Calculated properties

1. Zr2CAs in #194, at the lattice parameters of Ti2CAs: PBEsol bulk resistivity at room temperature 17 μΩ-cm
2. wolframite-type scandium orthotantalate, ε_[100] = +1%, uniaxial: r2SCAN+D3(BJ) cell volume per atom 12 Å3/atom